DFT results

Formula	Symmetry	Functional	Result
Sr2CaLaPt	P4/mmm	DFT-r2SCAN	volume-normalized absorption cross section of a small nanosphere in water (400–700 nm) 46 μm²/μm³; volume-normalized absorption cross section of a small nanosphere in water (700–1350 nm) 6.5 μm²/μm³
Ba2AlSbSe5	Cmc2_1	r2SCAN + spin-orbit coupling	spin-orbit-induced spin splitting in the valence band 15 meV; spin splitting of the conduction band 16 meV
NaAuP	C2/m	DFT-r2SCAN	L* 67; color coordinate a* 1; yellowness (b*) 1; chroma C* 1
Zr2Ti3Ir	R-3m	DFT-r2SCAN	bulk modulus K 142 GPa